First-principles data

N on O's site in amorphous InGaZnO4 (cooled at 3 K/ps), at an O site originally bonded to Ga at 1.82 Å, Zn at 1.91 Å, In at 2.07 Å | HSE06 hybrid DFT (remark: a learned potential made the glass; not checked against measurements, and a related check on crystals missed; one site in one model) | reaction energy of filling the O vacancy (negative if favourable) (from ½N2, charge 0 when empty and -1 when filled, Fermi level at the conduction band minimum) 0.32 eV | reaction energy of filling the O vacancy (negative if favourable) (from ½N2, charge +2 when empty and -1 when filled, Fermi level at the conduction band minimum) -1.34 eV